DFT results

Formula; Symmetry; System; Method; Remark; Substitution energy [eV]
FePtCu₂; I-4m2; Pd_Pt center, 1 of 8 replaced; r2SCAN meta-GGA; -; 0.46
NiAs-type PtSn; P6₃/mmc; Hf_Sn center, 1 of 16 replaced; HSE06 hybrid DFT; -; -0.86
rutile IrO₂; -; Zn_Ir center, 1 of 8 replaced; r2SCAN meta-GGA; -; -0.74
Zr₃Ir₄; R-3; Zn_Ir center (14-fold site), 1 of 16 replaced; OFR2; doubtful: it includes the strain energy of another functional's geometry; 0.20
CaAsSe3; P1; Si substituting for As (site 1 of 2), 1 in 6; HSE06 hybrid DFT; doubtful: it includes the strain energy of another functional's geometry; 0.38
WRh₃; P6₃/mmc; Cu_W center, 1 of 6 replaced; MACE-MPA-0 (machine-learned potential); -; 1.14
Y₄As₃Te; Pmmm; P_Te center, 1 of 4 replaced; HSE06 hybrid DFT; doubtful; -0.74
SnS; P4/m; Te_S center (site 1 of 2), 1 of 16 replaced; rVV10; -; 0.75
CrTi₂Ge₂; P4/mbm; Zr_Ti center, 1 of 12 replaced; r2SCAN meta-GGA; -; -0.08
Y₂Pt₄Ga₃Si; P-4m2; As_Si center, 1 of 4 replaced; PET-OMat-S (machine-learned potential); -; 0.59
ZrTi₂C₃; I4/mmm; B_C center (next to 2 Ti and 4 Zr), 1 of 15 replaced; BEEF-vdW; doubtful: it includes the strain energy of another functional's geometry; 1.25
ordered PtS₀.₂₅Se₁.₅Te₀.₂₅; P1; Sb_S center, 1 of 4 replaced; HSE06 hybrid DFT; doubtful: it includes the strain energy of another functional's geometry; 0.13
Ba₂UMnO₆; Fm-3m; W_U center, 1 of 4 replaced; DFT (PBEsol); -; 2.87
Cu2CdGeTe4; I-42m; Cr substituting for Cu, 1 in 8; DFT (PBEsol); -; 1.16
SrCo₂GeP; I4mm; Pb_Ge center, 1 of 5 replaced; BEEF-vdW; doubtful: it includes the strain energy of another functional's geometry; 1.44
AgH₃NBr; P2₁/m; Pb_Ag center, 1 of 8 replaced; DFT (PBEsol); -; 0.46
Nb5Si3; P63/mcm; Bi substituting for Si, 1 in 12; DFT-LDA; doubtful: it includes the strain energy of another functional's geometry; 2.76
LaNb₂Al₄; I4/mmm; Ta_Nb center, 1 of 8 replaced; DFT (PBEsol); -; 0.20
CaCu₂O₃; Pmmn; Ta_Ca center, 1 of 8 replaced; DFT (PBEsol); -; -0.60
Pt₃Au₂; P-3m1; Cd_Au center, 1 of 14 replaced; DFT-LDA; doubtful: it includes the strain energy of another functional's geometry; -0.98
BaWO₄; C2/c; As_W center, 1 of 4 replaced; HSE06 hybrid DFT; -; 6.05
BaCrO₄; Pnma; W_Cr center, 1 of 8 replaced; mBEEF; doubtful: it includes the strain energy of another functional's geometry; -1.88
SrSeO₃; Pnma; Zr_Se center, 1 of 8 replaced; r2SCAN meta-GGA; -; -5.40
ordered InSe₀.₅S₀.₅; P3m1; Br_Se center (site 2 of 3), 1 of 9 replaced; r2SCAN+rVV10; -; 0.91
Zr₂PdNiCu₂In₂; P-4m2; Ag_Ni center, 1 of 4 replaced; MACE-MPA-0 (machine-learned potential); -; 0.67
AlB2-type MgB2; P6/mmm; Be substituting for Mg, 1 in 24; SevenNet-l3i5 (machine-learned potential); -; 0.77
SnGe₂; Cm; As_Ge center (site 6 of 8), 1 of 24 replaced; SevenNet-l3i5 (machine-learned potential); -; 0.22
Ruddlesden-Popper Sr2TiO4; I4/mmm; Ce substituting for Ti, 1 in 5; GAM; doubtful: it includes the strain energy of another functional's geometry; 1.31
ilmenite NiTiO₃; -; Sc_Ti center, 1 of 8 replaced; DFT-LDA; "not the ground state; doubtful: it includes the strain energy of another functional's geometry"; 0.52
ordered Sn₀.₂Ge₀.₈S₀.₂Se₀.₈; R3m; Pb_Sn center, 1 of 4 replaced; DFT (PBEsol); -; -0.09
CdSiP₂ chalcopyrite; -; Au_Cd center, 1 of 10 replaced; PBEsol+D3(BJ); doubtful: it includes the strain energy of another functional's geometry; 0.78
Sc₃Pt₇Si₄; P-1; Nb_Sc center (16-fold site), 1 of 6 replaced; MACE-MPA-0 (machine-learned potential); -; 1.91